- CaLa2SbN (space group #123), neutral lanthanum on the calcium site (La_Ca), 40-atom cell: r²SCAN+SOC density of states within about 0.4 eV of the Fermi level 0.616 states/eV per atom
- Sr2ScIr4Ge3 (space group #115), neutral scandium on the iridium site (Sc_Ir) (site 1 of 3), 30-atom cell: r2SCAN density of states within about 0.4 eV of the Fermi level 0.468 states/eV per atom